DFT results

optB88-vdW//rev-vdW-DF2 run on adsorbed N2H4 on Ru(0001) bearing 1.3 preadsorbed 2,3-dimethylbutadiene (dmbd) molecules per nm², 1.59 nm² cell, dmbd: 2,3-dimethylbutadiene (remark: the same calculation in rev-vdW-DF2 missed its lab check on clean surfaces; the clean surface's cell may differ in width) finished: E_ads − E_ads(clean surface), positive if weaker = 0.25 eV
rev-vdW-DF2 run on Ti(C6H6)2 on N(CH3)2-covered C54 TiSi2(111) (Si-terminated, initially 3.9 N(CH3)2/nm²), supercell area of 1.82 nm² (remark: this method missed its lab check on clean surfaces; it binds differently on the clean surface) finished: E_ads − E_ads(clean surface), positive if weaker = 0.53 eV
r²SCAN+rVV10//rev-vdW-DF2 run on CHOH(ads) on Rh(111) with an initial acetylacetonate coverage of 1.9 per nm², 1.57 nm² cell, acac: acetylacetonate (remark: the same calculation in rev-vdW-DF2 missed its lab check on clean surfaces; the slab's lower magnetic state isn't used; the clean surface's cell may differ in width) finished: E_ads − E_ads(clean surface), positive if weaker = -0.13 eV
RPBE//rev-vdW-DF2 run on CH3 adsorbed on Mo(110) with a precoverage of 2.9 (CH3)3CN nm⁻², supercell area of 1.75 nm² (remark: the same calculation in rev-vdW-DF2 missed its lab check on clean surfaces; the clean surface's cell may differ in width) finished: E_ads − E_ads(clean surface), positive if weaker = 0.36 eV
r²SCAN+rVV10//rev-vdW-DF2 run on Al(CH3)3 adsorbed on Al-terminated θ-CuAl2(001) precovered with 2.2 Me-amd per nm², 1.83 nm² cell, Me-amd: N,N'-dimethylacetamidinate (remark: the same calculation in rev-vdW-DF2 missed its lab check on clean surfaces; the layer has a lower arrangement that the search missed; the clean surface's cell may differ in width) finished: E_ads − E_ads(clean surface), positive if weaker = -0.11 eV
r²SCAN+rVV10//rev-vdW-DF2 run on N2 adsorbed on Ir(111) precovered with 1.9 (EtCp) per nm², 1.61 nm² cell (remark: the same calculation in rev-vdW-DF2 missed its lab check on clean surfaces; the clean surface's cell may differ in width) finished: E_ads − E_ads(clean surface), positive if weaker = 0.12 eV
rev-vdW-DF2 run on Al(CH3)3 adsorbed on Al-terminated RuAl(100) precovered with 2.5 (EtCp) per nm², supercell area of 1.61 nm² (remark: this method missed its lab check on clean surfaces; the clean surface's cell may differ in width; it binds differently on the clean surface) finished: E_ads − E_ads(clean surface), positive if weaker = 0.80 eV
rev-vdW-DF2 run on SiCl4 adsorbed on Si-terminated CoSi2(111) precovered with 3.4 (EtCp) per nm², supercell area of 1.49 nm² (remark: this method missed its lab check on clean surfaces; the layer has a lower arrangement that the search missed; the clean surface's cell may differ in width) finished: E_ads − E_ads(clean surface), positive if weaker = 0.03 eV
optB88-vdW//rev-vdW-DF2 run on SiH2I2 adsorbate on the Si-terminated (011) surface of PtSi (axis setting b < a < c) precovered with 15.8 Si atoms per nm², supercell area of 1.58 nm² (remark: the same calculation in rev-vdW-DF2 missed its lab check on clean surfaces; the search may have missed a lower arrangement of the layer; it binds differently on the clean surface) finished: E_ads − E_ads(clean surface), positive if weaker = -0.07 eV
optB88-vdW//rev-vdW-DF2 run on SiHCl3 adsorbed on Si-terminated tetragonal MoSi2(112) precovered with 3.6 (Cp) per nm², supercell area of 1.65 nm² (remark: the same calculation in rev-vdW-DF2 missed its lab check on clean surfaces; the search may have missed a lower arrangement of the layer; the clean surface's cell may differ in width) finished: E_ads − E_ads(clean surface), positive if weaker = 0.01 eV
r²SCAN+rVV10//rev-vdW-DF2 run on SiH3Cl on the Si-terminated (10-12) surface of NbSi2 precovered with 9.1 Cl/nm², supercell area of 1.53 nm² (remark: the same calculation in rev-vdW-DF2 missed its lab check on clean surfaces; the surface itself rearranges; the layer rearranges into a lower form than its reference; an adsorbed state may be short-lived; the layer has a lower arrangement that the search missed; the search may have missed a lower arrangement of the layer; may include a further rebuilding of the surface; it binds differently on the clean surface) finished: E_ads − E_ads(clean surface), positive if weaker = 0.74 eV
r²SCAN+rVV10//rev-vdW-DF2 run on TaCl5 on the Al-terminated (110) surface of Al3Ta precovered with 4.3 I/nm², supercell area of 1.4 nm² (remark: the same calculation in rev-vdW-DF2 missed its lab check on clean surfaces; it binds differently on the clean surface) finished: E_ads − E_ads(clean surface), positive if weaker = 1.78 eV